Within PBEsol with spin-orbit coupling, self-consistent, rhombohedral MnFe2TcO6 in R3, no. 146 is found to have a self-consistent anisotropy constant K in PBEsol of 0.61 MJ/m³ and a self-consistent anisotropy energy per magnetic atom in PBEsol of 0.102 meV.